Simulation summary

[r2SCAN+rVV10] orthorhombic In1 Li1 Te2 [I222]: lowest zone-centre optical mode frequency = 8 cm-1, highest optical phonon frequency for q → 0 including the nonanalytic term = 334 cm-1
[r2SCAN+rVV10] trigonal Cl6 La1 Li1 Sr1 [P3]: lowest zone-centre optical mode frequency = 84 cm-1, highest optical phonon frequency for q → 0 including the nonanalytic term = 278 cm-1, mean wavenumber of the polar vibrational modes = 126 cm-1
[r2SCAN] Li2IrN [P6/mmm]: lowest zone-centre optical mode frequency = -232 cm-1, highest zone-centre vibrational wavenumber excluding the longitudinal-optical (LO) shift = 956 cm-1
[r2SCAN+rVV10] LuTeI [Pmmn]: lowest zone-centre optical mode frequency = 44 cm-1, highest optical phonon frequency for q → 0 including the nonanalytic term = 180 cm-1